Calculations on FeNiPt2 (#123) with BLYP (remark: doubtful: it includes the strain energy of another functional's geometry) yield an energy of mixing from FeNi3 and FePt3 in the Pm-3m structure of -50.59 meV/atom.
Calculations on FeNi2Pt (#123) with BLYP (remark: doubtful: it includes the strain energy of another functional's geometry) yield an energy of mixing from FeNi3 and FePt3 in the Pm-3m structure of -43.92 meV/atom.